First-principles data

crystal  symmetry  method  remark  result
tetragonal Sr2Y2O5  P4/mmm  CHGNet 0.3.0 (machine-learned potential)  -  shear modulus (VRH average) 36.77 GPa; Hill-averaged Young's modulus 98.30 GPa; elastic stiffness constant C11 181.7 GPa; elastic stiffness constant C12 111.7 GPa; elastic stiffness constant C13 58.58 GPa; elastic stiffness constant C33 122.7 GPa
monoclinic Cd2Pt6Si  C2/m  PET-OMat-S (machine-learned potential)  -  shear modulus (VRH average) 41.80 GPa; Hill-averaged Young's modulus 115.3 GPa; Voigt-Reuss-Hill Poisson ratio ν_VRH 0.380; aggregate compressional wave velocity V_P 3.760 km/s; v_t (polycrystal) 1.657 km/s; Debye temperature Θ_D from the average sound velocity 215.5 K
orthorhombic BeHg2SSe2  Cmc21  PET-MAD-S 1.6 (machine-learned potential)  -  shear modulus (VRH average) 24.22 GPa; Hill-averaged Young's modulus 64.10 GPa; Voigt-Reuss-Hill Poisson ratio ν_VRH 0.323; aggregate compressional wave velocity V_P 3.613 km/s; v_t (polycrystal) 1.847 km/s; Debye temperature Θ_D from the average sound velocity 215.4 K
WFe2Ni  P4/mmm  MACE-MPA-0 (machine-learned potential)  -  shear modulus (VRH average) 124.6 GPa; Hill-averaged Young's modulus 323.3 GPa; elastic stiffness constant C11 388.0 GPa; elastic stiffness constant C12 184.3 GPa; elastic stiffness constant C13 219.5 GPa; elastic stiffness constant C33 377.4 GPa
trigonal Cd2Hg4S3Se3  P3m1  r²SCAN  -  shear modulus (VRH average) 14.48 GPa; Hill-averaged Young's modulus 39.87 GPa; elastic stiffness constant C11 75.03 GPa; elastic stiffness constant C12 47.76 GPa; elastic stiffness constant C13 39.02 GPa; elastic stiffness constant C33 85.03 GPa
tetragonal CrAu7  P4/mmm  PET-OMat-S (machine-learned potential)  -  shear modulus (VRH average) 18.52 GPa; Hill-averaged Young's modulus 52.86 GPa; elastic stiffness constant C11 141.6 GPa; elastic stiffness constant C12 99.17 GPa; elastic stiffness constant C13 116.7 GPa; elastic stiffness constant C33 135.7 GPa
tetragonal Y2CoCu  P4/mmm  SevenNet-l3i5 (machine-learned potential)  not the ground state  shear modulus (VRH average) 14.25 GPa; Hill-averaged Young's modulus 40.40 GPa; elastic stiffness constant C11 126.2 GPa; elastic stiffness constant C12 60.30 GPa; elastic stiffness constant C13 60.59 GPa; elastic stiffness constant C33 120.5 GPa
BaSrO4  C2/m  PBEsol  -  shear modulus (VRH average) 29.24 GPa; Hill-averaged Young's modulus 75.23 GPa; 50th-percentile optical transition energy 9.319 eV; Voigt-Reuss-Hill Poisson ratio ν_VRH 0.286; aggregate compressional wave velocity V_P 4.340 km/s